cubic spinel SiGe₂N₄ by PBE+D3 (remark: doubtful: it includes the strain energy of another functional's geometry) -> ΔE_mix vs. Fd3̄m Ge₃N₄ and Fd3̄m Si₃N₄ 94.04 meV/atom
Si5GeN8 (R-3m) by SevenNet-0 (machine-learned potential) -> ΔE_mix vs. Fd3̄m Ge₃N₄ and Fd3̄m Si₃N₄ 39.38 meV/atom
Si3Ge3N8 (R-3m) by revPBE (remark: doubtful: it includes the strain energy of another functional's geometry) -> ΔE_mix vs. Fd3̄m Ge₃N₄ and Fd3̄m Si₃N₄ 81.24 meV/atom